DFT results

WRu8Pt in Amm2 | DFT-r2SCAN | ΔE$_f$: -0.04 eV per atom
UPt$_2$Al$_2$ in Cmme, No. 67 | DFT-r2SCAN | ΔE$_f$: -0.97 eV per atom